Formula & System & Method & Remark & Log10 of the defect's diffusivity in cm²/s (charge +1, at 100 °C) & Log10 of the defect's diffusivity in cm²/s (charge +1, at 200 °C) & Log10 of the defect's diffusivity in cm²/s (charge +1, at 300 °C) & Log10 of the defect's diffusivity in cm²/s (charge +1, at 400 °C) \\
\hline
interstitial hydrogen in amorphous InGaZnO4 quenched at 3 K/ps & structure 7, 168 atoms per cell & DD-PBE0 + transition-state theory with r2SCAN prefactors & a learned potential made the glass; the activation energy is too high, to judge by measurements & -15.1 & -12.2 & -10.4 & -9.1 \\